DFT (r2SCAN) gives Mo2 Na1 O4 [No. 12] (element: Li) a theoretical energy gap Eg of the lithium-filled host of 0.00 eV.
r2SCAN+U gives F6 Fe1 O1 Sb1 [No. 46] a volume per atom of 15.8 Å³/atom.
r2SCAN+rVV10 gives Cl6 Rb2 Rh1 [No. 225] a heat of formation of -1.53 eV/atom.
hybrid DFT (HSE06) predicts that ZnGeF6 [P42nm] has a theoretical bandgap of 7.31 eV.
r2SCANh predicts that Al1 Li1 S2 [No. 33] has a magnetization M of 0.00 μ_B/atom.
DFT (r2SCAN) predicts that Cd1 Na1 Pb2 [No. 123] has a volume per atom of 26.9 Å³/atom.
r2SCAN+rVV10 gives Tl2Cu2HfTe4 [Ibam] a mass density of 7.72 g/cm³ and an E_coh of 3.70 eV/atom.
r2SCAN+rVV10 predicts that Ba10 Br4 I1 N5 [No. 166] has a mass density of 5.36 g/cm³, an energy above the convex hull of competing phases of 0 meV atom⁻¹ and an E_coh of 4.14 eV/atom.
DFT-PBE gives Ca1 Ge1 Li2 [No. 225] a heat of formation of -0.43 eV/atom.
r2SCAN+D4 gives C2 N2 S2 [No. 18] a mass density of 1.57 g/cm³ and an energy above the convex hull of competing phases of 577 meV atom⁻¹.
DFT (r2SCAN) predicts that F1 Na2 O5 Sb1 Ti1 [No. 7] has a magnetization M of 0.00 μ_B/atom.
r2SCAN+U gives K5Co3O8 [P1] a maximum on-site magnetic moment of 2.90 Bohr magnetons, a magnetic polarization J of 0.00 T and a lowest energy among non-FM spin configurations, referenced to FM of -140 meV per magnetic atom.